Computed values

[PBEsol] Bi segregated at the Σ9 (221)[11̄0] symmetric tilt grain boundary in fcc Cu, one segregated atom for every 0.77 nm² of boundary (remark: the same calculation in r2SCAN missed its lab check): lowest segregation energy, referenced to a substitutional site in bulk Cu (negative values favour segregation) = -0.69 eV